First-principles data

Q: What does HSE06@PBE give for InB3N4 [P-43m, #215]?
A: The computed E_g is 4.7 eV.

Q: What does v2-sregTM give for VAg2PO6 [C2/m, #12] (ε_biax = -2% in the (010) plane)?
A: The computed E_g is 1.7 eV.

When unstrained CuAlTe2 (chalcopyrite, I-42d) is measured, the band gap is 2.06 eV (300 K).
Q: What does GLLB-SC give for chalcopyrite copper aluminium ditelluride (ε_biax = -0.8% in the (001) plane)?
A: The computed E_g is 2.5 eV.

Q: What does r2SCAN give for Ga3B4P7 [I-4m2, #119] (under 3 GPa)?
A: The computed E_g is 0.6 eV.

Q: What does r2SCAN give for Pb4CdS2Se3 [Imm2, #44] (in the unit cell of CdHg4S2Se3) (remark: doubtful: the gap is so narrow that the bands may be crossed or inverted)?
A: The computed E_g is 0.1 eV.

Q: What does PBEsol give for HfCuSn [P-6m2]?
A: The computed E_g is 0.0 eV.

Q: What does PBEsol+SOC give for ZrTiS3Se [Cm, #8] (in the unit cell of HfZrS3Se)?
A: The computed E_g is 0.4 eV.

Task: estimate the vdW-DF3-opt2 result for ZrTa2Rh9 intermetallic [P-3m1, #164] (under uniaxial strain of +2% in the [11-20] direction, other dimensions fixed).
Answer: computed E_g 0.0 eV

Task: estimate the HSE06 result for cesium calcium phosphide (CsCaP) [P4/nmm, #129].
Answer: computed E_g 2.4 eV

Measurements on ReSi (P213) find a band gap of 0 eV (FeSi type, a metal, no gap).
Q: What does HSEsol give for FeSi-type rhenium monosilicide?
A: The computed E_g is 0.0 eV.

Task: estimate the mBEEF result for TaAl2 intermetallic [P4/nmm, #129].
Answer: computed E_g 0.0 eV

As measured, unstrained ZnS0.5Te0.5 (alloy) has a band gap of 2.36 eV.
Task: estimate the BEEF-vdW result for Zn2STe [P3m1] (-1.2% biaxial strain in the (11-20) plane).
Answer: computed E_g 0.3 eV

Task: estimate the HSE06 result for PdNiSn2 intermetallic [P4/mmm, #123].
Answer: computed E_g 0.0 eV

Task: estimate the HSE06 result for Sc2HfNbO [P4/mmm].
Answer: computed E_g 0.0 eV

Q: What does r2SCAN give for Hf3Pt2 intermetallic [P-3m1, #164]?
A: The computed E_g is 0.0 eV.

Q: What does r2SCAN+D3(BJ) give for Pt2TiSSe5 [P3m1, #156]?
A: The computed E_g is 0.0 eV.

Q: What does r2SCAN give for SrCaF4 [Cmmm]?
A: The computed E_g is 7.2 eV.

Q: What does HSE06+SOC give for sodium gadolinium selenide (NaGdSe2) [R-3m, #166] (ε_biax = -2.4% in the (0001) plane) (remark: doubtful: the k-points may have missed a band edge, or a crossing of bands)?
A: The computed E_g is 2.0 eV.

Q: What does r2SCANh give for ScSbS2 [P1] (on the lattice of ScBiS2)?
A: The computed E_g is 1.5 eV.

Q: What does PBEsol give for BaNaSF [P4/nmm, #129]?
A: The computed E_g is 3.3 eV.

Task: estimate the MS0 result for Pt2Cu2Al [I4/mmm] (on the lattice of Co2Cu2Al).
Answer: computed E_g 0.0 eV

Q: What does v2-sregTM give for ScIrAg6 intermetallic [Fm-3m, #225] (in the unit cell of ScIrRh6)?
A: The computed E_g is 0.0 eV.

Task: estimate the HSE06 result for BaAgGa3 intermetallic [I-4m2, #119].
Answer: computed E_g 0.0 eV

Task: estimate the HSE06 result for AuCrO2 [Cmcm].
Answer: computed E_g 2.3 eV

Q: What does r2SCAN give for Sn3SiGe4 [Pmm2, #25] (under 1.5 GPa)?
A: The computed E_g is 0.0 eV.

Q: What does HSE06 give for Y3Zr [Pm-3m]?
A: The computed E_g is 0.0 eV.

When Be2Nb (cubic, Fd-3m) is measured, the band gap is 0 eV (a metal, no gap).
Task: estimate the HSE06 result for Be2Nb intermetallic [P6/mmm, #191].
Answer: computed E_g 0.0 eV

Q: What does r2SCAN+SOC give for CuGe2As3 [Cm, #8]?
A: The computed E_g is 0.0 eV.

Q: What does r2SCAN give for TiSi4C5 [Imm2]?
A: The computed E_g is 1.5 eV.

Task: estimate the r2SCAN result for LuOH [R-3m, #166].
Answer: computed E_g 3.2 eV

Q: What does r2SCAN+D4 give for Na4K2Rb2SeS3 [I4mm, #107]?
A: The computed E_g is 2.9 eV.

Q: What does LDA give for RbLiCdO2 [C2/m]?
A: The computed E_g is 1.2 eV.